{"formula": "a-InGaZnO₄ (cooling rate 3 K/ps)", "case": "O atom (bonded to 2 In, 1 Ga and 1 Zn; to 1 In, 1 Ga and 1 Zn without the defect; 3.04 Å from the defect) at an O vacancy holding one H (charge -1; as H on metal; the missing O was bonded to 2 In and 1 Zn; nearest metals Zn at 1.4 Å, Ga at 1.5 Å, In at 2.4 Å, Zn at 2.9 Å and Zn at 3.5 Å)", "xc": "r2SCAN", "remark": "not checked against measurements; a learned potential made the glass; metals trap two of the electrons, and in HSE06 such forms are almost never as stable as charge +1; without the cell's charged background, about 0.2 eV higher per unit of positive charge; with the core hole its sign may differ", "initial-state O 1s core-level binding energy shift relative to the O average in the defect-free film [eV]": -0.14, "ΔEB(O 1s, initial state) with respect to the same site in the defect-free cell [eV]": 0.40}